Simulation summary

crystal & space group & system & functional & remark & result \\
\hline
CoSn₂ (cobalt distannide) & I4/mcm & - & r2SCAN & - & theoretical density 9.03 g/cm³; energy above the convex hull of competing phases 116 meV/atom; cohesive energy 3.60 eV atom⁻¹; density of states at the Fermi level 0.29 per eV per atom \\
Cu3VO6 & Cmc21 & - & r²SCAN+U & - & volume per atom 12.5 A^3/atom \\
PrZrO₂N & P2₁/c & - & HSE06 & without spin-orbit coupling & HSE06 conduction-band complexity factor 1.1; HSE06 conduction-band effective mass in the light-mass direction 0.44 m₀; largest principal electron effective mass (HSE06) 1.51 m₀; minimum same-k energy spacing from the lowest conduction band to the next near the conduction band minimum in HSE06 0.11 eV; assured electron complexity factor (HSE06) 1.1; assured HSE06 electron DOS effective mass 0.79 m₀ \\
Zr₆ON & R-3 & neutral N-site vacancy, under nitrogen-rich conditions & r2SCAN & - & defect formation enthalpy ΔHf 4.09 eV \\